DFT results

According to ωB97M-V//ωB97X-D3(BJ), the gas-phase DEA pathway from Hf(GeH3)Cl3 to the fragment anion GeH3⁻ and its neutral counterpart HfCl3 (remark: not checked against measurements) has a minimum energy thermochemically required for the reaction at 0 K of 0.99 eV.
At the optB88-vdW//rev-vdW-DF2 level, the reaction cyclo[CH2CHCHCHCHCH]* → C6H6* + H* on Si-terminated tetragonal MoSi2(112) (remark: not checked against measurements) shows a ΔrE for separately adsorbed species of -0.23 eV.
At the HSE06 on r²SCAN+rVV10 geometries level, HfO2:Al,Ti (P21/c monoclinic), Al on 6.25% and Ti on 3.12% of cation sites, compensating vacancies on 1.56% of O sites (0 GPa, Hf29Al2TiO63 quasirandom supercell, single configuration) (remark: not checked against measurements) shows a theoretical energy gap (counting any defect levels) of 4.9 eV.
According to LAK on r²SCAN geometries, a Ga atom (bonded to 4 O at 1.81 to 1.91 Å) (the higher in coupling of 2 such) in amorphous InGaZnO4 generated with a cooling rate of 270 K/ps (quenched sample no. 6, free of defects) (remark: such values missed their lab check; a learned potential made the glass) has a nuclear quadrupole coupling constant C_Q of ⁷¹Ga of 18.5 MHz.
According to binary-encounter-Bethe (BEB) theory on Hartree-Fock orbitals with an ωB97M-V threshold, gaseous MoO2Cl2(py) (name: dichlorodioxo(pyridine)molybdenum) (remark: not checked against measurements; Hartree-Fock's electronic state may differ from DFT's) has a peak total electron-impact ionisation cross-section of 22.9 Å² and an electron energy at the ionization cross section maximum of 82 eV.
According to r²SCAN+rVV10//rev-vdW-DF2, N(CH3)2 adsorbed on Al/Ni-terminated NiAl(110) (0.94 nm² surface supercell) (remark: not checked against measurements) has an adlayer formation energy per adsorbate at 1.1 nm⁻², from CH4(g), NH3(g) and H2(g) of 1.70 eV, an adlayer formation energy per adsorbate at 2.1 nm⁻², from CH4(g), NH3(g) and H2(g) of 1.71 eV, an adlayer formation energy per adsorbate at 3.2 nm⁻², from CH4(g), NH3(g) and H2(g) of 1.73 eV, an adlayer formation energy per adsorbate at 4.3 nm⁻², from CH4(g), NH3(g) and H2(g) of 1.80 eV and an adlayer formation energy per adsorbate at 5.3 nm⁻², from CH4(g), NH3(g) and H2(g) of 1.98 eV.
According to DFT-PBEsol, a 6-atom Pd cluster on Cu(100) (lowest form found, unreacted with the surface) (remark: the same calculation in r2SCAN+rVV10 missed its lab check; a larger cell may hold a lower, longer shape; rests on an intact structure that is metastable against reacting with the surface) has an E_(N−1) + E1 − EN (adsorbed clusters and isolated adatom) of 0.59 eV.
According to DFT-r2SCAN, N on Si's site next to interstitial C in diamond cubic Si (Fd-3m) (charge -1) (remark: such values missed their lab check; one k-point can split like atoms by about 0.3 eV; the frozen core may make Si's shifts 10 to 20% too large) has an initial-state Si 2p core-level binding energy shift relative to the pristine crystal for an atom 1.0 Å from the defect center of 0.02 eV, an initial-state Si 2p core-level binding energy shift relative to the pristine crystal for an atom 2.5 Å from the defect center of 0.40 eV, an initial-state Si 2p core-level binding energy shift relative to the pristine crystal for an atom 2.7 Å from the defect center of 0.28 eV, an initial-state Si 2p core-level binding energy shift relative to the pristine crystal for an atom 2.8 Å from the defect center of 0.27 eV, an initial-state Si 2p core-level binding energy shift relative to the pristine crystal for an atom 2.9 Å from the defect center of 0.25 eV and an initial-state Si 2p core-level binding energy shift relative to the pristine crystal for an atom 3.0 Å from the defect center of 0.19 eV.
According to r²SCAN on HSE06 geometries, Mo_i in monoclinic hafnia (charge +1, spin 1/2, about C1 symmetry, nucleus: Hf with 7 O at 2.10 to 2.26 Å, 2.85 Å from the atom with the most spin) has a net unpaired spin inside the atomic Voronoi polyhedron of 0.007 electrons.
According to LAK on r²SCAN geometries, a Ga atom (bonded to 4 O and 1 H; to 5 O without the defect; 1.93 Å from the defect) at an O vacancy holding one H (charge +1; as H on metal; the missing O was bonded to 3 Ga; nearest metals Ga at 1.8 Å, Ga at 2.0 Å, Ga at 2.9 Å, Ga at 3.0 Å and Ga at 3.4 Å) in a-Ga2O3 (remark: such values missed their lab check; a learned potential made the glass) has a nuclear quadrupole coupling constant C_Q of ⁷¹Ga of 20.8 MHz.
At the r²SCAN+rVV10 level, the reaction MoO2Cl2 → MoO2Cl* + Cl* at a full inhibitor layer of 3-hexyne (bound by hexyne → C6H9* + ½ H2; 3.3 per nm²), less one molecule per cell, on clean Mo(110) (1.54 nm² surface unit cell) (remark: an unconfirmed saddle) shows a qB(reacting Cl, TS) from Bader charge analysis of -0.63 e.
At the LDA on r²SCAN+rVV10 geometries level, a shorted capacitor of polar (Pca21) Hf0.5Zr0.5O2 (001) on W(110) and under Mo(110) (8 cation planes thick, ordered alloy, bcc W and bcc Mo strained to fit the film, abrupt single-domain model, polarization counted from cubic fluorite, at the top electrode) (remark: the same calculation in r2SCAN+rVV10 missed its lab check; sensitive to the k-mesh; includes any change in the interface's bonding) shows an n-type Schottky barrier for P away from the electrode relative to P toward it of 0.22 eV.
At the ωB97X-D3(BJ) level, gaseous SiH3(NEt2)⁺ (doublet, cation of: (diethylamino)silane) shows a distance from central Si to ligand H of 1.477 Å, a Si–N distance of 1.828 Å, a minimum bond angle θ(H–Si–H) of 113 deg, a widest H–Si–H angle of 115 deg, a min ∠H-Si-N of 104 deg and a ∠(H–Si–N)_max of 105 deg.
According to DFT-HSE06, Ca and Ta co-doped wurtzite AlN (25% and 12.5% of cation sites, respectively) (0 GPa, Al30Ca12Ta6N48 quasirandom supercell, single configuration) has a basal-plane static dielectric constant at fixed strain of 10.87 and a static relative permittivity εr along c at constant strain of 13.26.
At the LAK on r²SCAN geometries level, an O atom (bonded to 1 In, 1 Ga and 1 Zn; 2.28 Å from the defect) at interstitial H (charge -1; as a hydroxyl; nearest metals Zn at 2.5 Å, In at 2.6 Å, Zn at 2.6 Å, Zn at 2.9 Å and Zn at 3.0 Å) in amorphous InGaZnO_x (In/Ga/Zn molar ratio 1/1/2) (remark: such values missed their lab check; a learned potential made the glass; it may ionize in a larger cell; metals trap two of the electrons, and in HSE06 such forms are almost never as stable as charge +1; includes a lasting rearrangement of the glass) shows a ¹⁷O QCC (C_Q) of 4.73 MHz.
At the LAK on r²SCAN geometries level, an In atom (neighbours O at 2.09, 2.09, 2.14, 2.25 and 2.41 Å; nearest metal Ga at 3.13 Å; 4.89 Å from the defect) at an O vacancy (charge +1; the missing O was bonded to 3 Ga; nearest metals Ga at 1.8 Å, Ga at 2.0 Å, Ga at 2.2 Å, Zn at 2.9 Å and Ga at 2.9 Å) in amorphous In-Ga-Zn oxide (In:Ga:Zn = 1:4:1) (remark: a learned potential made the glass; it may ionize in a larger cell; this form is never the stable one in HSE06) shows a s-like net spin within the atom's PAW radius of 0.003 electrons, a p-orbital spin population in the atom's PAW sphere of 0.000 electrons and a spin-up minus spin-down d occupation in the atom's PAW sphere of 0.000 electrons.